DFT results

* amorphous sp²-bonded BN, reaction B-N + HBr → B-Br + H-N of one molecule with one B-N bond, at one 1.44 Å bond picked as typical, with the attacked B bonded to 3 N, and the leaving N to 3 B at angles of 110° and 119° to the bond, with the molecule beside it, before it reacts: r2SCAN+rVV10 (remark: the glass is a bond-switching model) Bader charge on B at the site of attack 2.25 e, Bader effective charge of the departing N atom -2.26 e, QTAIM charge of the molecule's Br atom -0.14 e, QTAIM charge of the transferred H atom 0.17 e